Calculations on a (100)-oriented D023 MgAg3 surface (space group I4/mmm) (10.2 Å film) with r2SCAN+rVV10 (remark: doubtful) yield a density of states within about 0.2 eV of the Fermi level of 0.361 states/eV per atom.
With vdW-DF3-opt2, we obtain for Zr3Ir (space group C2) a density of states within about 0.4 eV of the Fermi level of 1.175 states/eV per atom.
Calculations on neutral V_{Sn} in Ag3Sn (space group I4/mmm) (32-atom cell, Ag-rich) with DFT-r2SCAN yield a defect formation energy of 0.81 eV.
With DFT-r2SCAN, we obtain for a (110)-oriented MgSc2Ni surface (space group P4/mmm) (6.8 Å film) a work function of 3.39 eV.
Calculations on ordered In0.6Al0.4Sb (space group Cm) with evGW0@PBEsol yield a computed widest gap near the Fermi level of 0.858 eV and a computed gap between filled and empty levels of 0.858 eV.
Calculations on a (001)-oriented Fe5Ni6Ge surface (space group Immm) (15.7 Å film) with SevenNet-l3i5 (machine-learned potential) yield a surface energy of 2.24 J/m².
Calculations on ordered ZnTe0.375Se0.625 (space group Cm) with HSE06+D3 yield a mean distance from Te to its 4 nearest neighbours of 2.673 Å and a mean distance from Se to its 4 nearest neighbours of 2.501 Å.
With DFT-PBEsol, we obtain for Cs2K2Mg4Sb3As (space group I4mm) a longitudinal speed of sound in a polycrystal of 3.131 km/s, a transverse speed of sound in a polycrystal of 1.816 km/s and an elastic Debye temperature of 187.9 K.
Calculations on Au3VSe4 (space group P-43m) with SevenNet-l3i5 (machine-learned potential) yield an energy of formation of -0.28 eV per atom.
Calculations on LiAlS2 (lithium aluminum disulfide) (space group I-42d) with AM05 yield a volume of 19.9 Å³ per atom.
Calculations on the (100) facet of BiInO3 (bismuth indate) (space group Pna21) (6.0 Å film) with PBEsol+D3 yield an electron affinity of 3.61 eV.
With WC, we obtain for a (001)-oriented PdTeI surface (space group P42/mmc) (8.4 Å film) a density of states within about 0.2 eV of the Fermi level of 0.578 states/eV per atom.
With DFT-PBEsol, we obtain for neutral V_{N} (site 3 of 8) in ordered In0.25Al0.75N (space group Pm) (32-atom cell) (remark: doubtful: the moment doesn't fit the electron count, so bands are partly filled on this k-mesh) a net spin moment of the cell of 0.710 μB and a largest spin moment on one atom of 0.051 μB.
With SCC-DFTB (tight binding), we obtain for neutral V_{Si} (site 5 of 7) in Si (silicon) (space group P2221) (72-atom cell, from the pure elements) a defect formation energy of 3.94 eV.
Calculations on Si substituting for C in Ti3TaC (space group C2/m) (1 in 6) with DFT-HSE06 yield a substitution energy of 2.85 eV.
With r2SCAN+D3(BJ), we obtain for an ultrathin sheet of La2GeI2 (space group P-3m1) (3 layers) an electron affinity of 4.46 eV.
With DFT-PBEsol, we obtain for Ca12Sn3SiO4 (space group P4/mmm) an energy of formation of -1.66 eV per atom.
With DFT-PBEsol, we obtain for MgSc4Zr (space group P4/mmm) a density of states within about 0.4 eV of the Fermi level of 1.444 states/eV per atom.
Calculations on Cd_{Ga} (site 1 of 3) in Ca2IrPd3Ga4 (space group C222) (1 in 12) with MACE-MPA-0 (machine-learned potential) yield a substitution energy of 0.59 eV.
Calculations on the (11-20) surface of Ti4CP2N (space group P-3m1) (4.7 Å film) with DFT-r2SCAN yield a work function of 4.12 eV.
With DFT-HSE06, we obtain for FePt2Ni (space group P4/mmm) a density of states within about 0.4 eV of the Fermi level of 0.302 states/eV per atom, a spin polarisation near the Fermi level of -42.75 % and a largest spin moment on one atom of 3.750 μB.
With GAM, we obtain for the (100) surface of Hf5C4N (space group C2/m) (14.1 Å film) a density of states within about 0.2 eV of the Fermi level of 0.344 states/eV per atom.
Calculations on Y substituting for Hf (6-fold site) in Hf3Ni4Si4 (space group Immm) (1 in 9) with PET-OMat-S (machine-learned potential) yield a substitution energy of -0.14 eV.
Calculations on the (101) facet of FeSi2 (iron disilicide) (space group P4/mmm) (4.8 Å film) with DFT-r2SCAN yield a surface energy of 1.52 J/m².
With DFT-PBEsol, we obtain for CdSn2Te3 (space group I4/mmm) a computed band gap of 0.00 eV.
With PET-OMAD-S (machine-learned potential), we obtain for neutral V_{Zr} in ZrCuSn (space group P63mc) (36-atom cell, from the pure elements) a defect formation energy of 1.69 eV.
Calculations on a (100)-oriented Ba3In2Ge2 surface (space group Immm) (4.5 Å film) with PET-OMat-S (machine-learned potential) yield a surface energy of 0.48 J/m².
Calculations on a (100)-oriented YRh2B2C surface (space group I4/mmm) (3.7 Å film) with DFT-HSE06 yield a computed band gap of 0.00 eV.
With DFT-HSE06, we obtain for the (010) facet of SrZrSe3 (strontium zirconium selenide) (space group Pnma) (5.9 Å film) a surface energy of 0.66 J/m².
Calculations on MoWIr2Rh6Ni6 (space group I-42m) with DFT-r2SCAN yield a density of 13.11 g/cm³, a mean distance to the nearest neighbour of 2.619 Å, a lattice constant a of 5.243 Å, a lattice constant c of 15.06 Å, a mean distance from Mo to its 12 nearest neighbours of 2.645 Å and a mean distance from W to its 12 nearest neighbours of 2.642 Å.
Calculations on Bi_{Se} (4-fold site) in NaSe2 (sodium tetraselenide) (space group I-42d) (1 in 32) with DFT (LDA) yield a computed widest gap near the Fermi level of 0.558 eV and a computed gap between filled and empty levels of 0.000 eV.
With DFT-r2SCAN, we obtain for a (10-11)-oriented Ce2N2Se surface (space group P-3m1) (15.1 Å film) an ionization potential of 2.78 eV.